Computed values

* Au(111) (clean surface), ordered monolayer of the thiol C2H6S (R-SH → RS* + ½ H2, R = ethyl), grafting density 5.49 molecules/nm², 2 per simulation cell: rev-vdW-DF2 (remark: this kind of calculation missed its lab check; without the metal adatoms that real thiolates bind; such changes were mostly too negative; without the herringbone reconstruction) change in work function on coating -1.51 eV
* bare Mo(110), ordered monolayer of the alkyne C10H18 (R-C≡CH → RCC* + ½ H2, R = octyl), 4.77 molecules per nm², 1 per cell: BEEF-vdW on rev-vdW-DF2 geometries (remark: this kind of calculation missed its lab check; such changes were mostly too negative) change in work function on coating -0.75 eV
* bare Cu(111), ordered monolayer of the carboxylic acid C12H24O2 (R-COOH → RCOO* + ½ H2, R = undecyl), 4.55 molecules per nm², 1 per cell: BEEF-vdW on rev-vdW-DF2 geometries (remark: this kind of calculation missed its lab check; such changes were mostly too negative) change in work function on coating -0.88 eV
* bare monoclinic HfO2(001), ordered monolayer of the phosphonic acid C12H11O3P (R-PO(OH)2 → RPO3H* + H*, R = biphenyl-4-yl, H* on a surface anion), 3.79 molecules per nm², 2 per cell: rev-vdW-DF2 (remark: this kind of calculation missed its lab check; such changes were mostly too negative; includes a rearrangement of the surface) change in work function on coating (the step in the vacuum level, with no band bending) -1.89 eV
* bare (111)-oriented Cu$_{2}$O surface, ordered monolayer of the amine C12H27N (R-NH2 → RNH2*, R = dodecyl), grafting density 3.23 molecules/nm², 1 per simulation cell: optB88-vdW on rev-vdW-DF2 geometries (remark: this kind of calculation missed its lab check; such changes were mostly too negative; a non-stoichiometric surface may be more stable; includes a rearrangement of the surface) change in work function on coating (the step in the vacuum level, with no band bending) -2.46 eV
* Pt(111) (clean surface), ordered monolayer of the thiol C12H26S (R-SH → RS* + ½ H2, R = dodecyl), grafting density 3.75 molecules/nm², 1 per simulation cell: BEEF-vdW on rev-vdW-DF2 geometries (remark: this kind of calculation missed its lab check; such changes were mostly too negative) change in work function on coating -1.95 eV
* bare m-WO$_{3}$(001) surface, ordered monolayer of the phosphonic acid C11H25O3P (R-PO(OH)2 → RPO3H* + H*, R = undecyl, H* on a surface anion), grafting density 1.84 molecules/nm², 1 per simulation cell: BEEF-vdW on rev-vdW-DF2 geometries (remark: this kind of calculation missed its lab check; such changes were mostly too negative; protons moved, so the layer isn't quite the equation's product) change in work function on coating (the step in the vacuum level, with no band bending) -1.24 eV
* Ta(110) (clean surface), ordered monolayer of the phosphonic acid C18H39O3P (R-PO(OH)2 → RPO3H* + ½ H2, R = octadecyl), grafting density 4.35 molecules/nm², 1 per simulation cell: r2SCAN+rVV10 on rev-vdW-DF2 geometries (remark: this kind of calculation missed its lab check; such changes were mostly too negative) change in work function on coating -2.67 eV
* bare Co(0001), ordered monolayer of the thiol C8H18S (R-SH → RS* + ½ H2, R = octyl), 4.76 molecules per nm², 1 per cell: r2SCAN+rVV10 on rev-vdW-DF2 geometries (remark: this kind of calculation missed its lab check; such changes were mostly too negative) change in work function on coating -1.96 eV
* bare anatase TiO2(101), ordered monolayer of the thiol C8H18S (R-SH → RS* + H*, R = octyl, H* on a surface anion), 5.17 molecules per nm², 2 per cell: optB88-vdW on rev-vdW-DF2 geometries (remark: this kind of calculation missed its lab check; such changes were mostly too negative; protons moved, so the layer isn't quite the equation's product) change in work function on coating (the step in the vacuum level, with no band bending) -1.34 eV
* Ru(0001) (clean surface), ordered monolayer of the thiol C11H24OS (R-SH → RS* + ½ H2, R = 11-hydroxyundecyl), grafting density 5.29 molecules/nm², 1 per simulation cell: BEEF-vdW on rev-vdW-DF2 geometries (remark: this kind of calculation missed its lab check; such changes were mostly too negative) change in work function on coating -1.41 eV
* hydroxylated α-Al2O3(0001), with 15.3 bridging OH per nm², ordered monolayer of the silanetriol C2H8O3Si (O-H* + R-Si(OH)3 → O-Si(OH)2R* + H2O, R = ethyl), 3.41 molecules per nm², 2 per cell: rev-vdW-DF2 (remark: this kind of calculation missed its lab check; such changes were mostly too negative; the silanes aren't cross-linked) change in work function on coating (the step in the vacuum level, with no band bending) 1.42 eV
* (0001) face of α-quartz (SiO$_{2}$) carrying 9.7 geminal silanol groups per square nanometre, ordered monolayer of the aminosilane C16H34F3NSi (O-H* + R-SiMe2(NMe2) → O-SiMe2R* + HNMe2, R = 12,12,12-trifluorododecyl), grafting density 2.44 molecules/nm², 2 per simulation cell: r2SCAN+rVV10 on rev-vdW-DF2 geometries (remark: this kind of calculation missed its lab check; such changes were mostly too negative) change in work function on coating (the step in the vacuum level, with no band bending) 0.03 eV
* Si(111):H (1 H per topmost Si), ordered monolayer of the alkyne C8H6 (Si-H* + R-C≡CH → Si-CH=CHR*, R = phenyl), grafting density 5.21 molecules/nm², 2 per simulation cell: rev-vdW-DF2 (remark: this kind of calculation missed its lab check; such changes were mostly too negative) change in work function on coating (the step in the vacuum level, with no band bending) -1.15 eV
* W(110) (clean surface), ordered monolayer of the phosphonic acid C4H11O3P (R-PO(OH)2 → RPO3H* + ½ H2, R = butyl), grafting density 3.54 molecules/nm², 1 per simulation cell: rev-vdW-DF2 (remark: this kind of calculation missed its lab check; such changes were mostly too negative) change in work function on coating -2.24 eV
* bare (100)-oriented TiN surface, ordered monolayer of the phosphonic acid C12H11O3P (R-PO(OH)2 → RPO3H* + ½ H2, R = biphenyl-4-yl), grafting density 3.74 molecules/nm², 1 per simulation cell: rev-vdW-DF2 (remark: this kind of calculation missed its lab check; such changes were mostly too negative) change in work function on coating 0.16 eV